| crystal | symmetry | case | method | result |
|---|---|---|---|---|
| Rh2TiTa | P4/mmm, #123 | - | DFT (LDA) | cell volume per atom 14.8 Å³/atom |
| C2As2F12N2Te4 | P2_1/c, #14 | at a pressure of 2 GPa | HSE06+D3(BJ) | effective mass of electrons 1.68 m₀ |
| InGeP | P3m1, #156 | - | B1WC | calculated bandgap 0.66 eV |
| Ni3IrV4 | R-3m, #166 | at a pressure of 3 GPa | DFT-PBEsol | cell volume per atom 12.1 Å³/atom |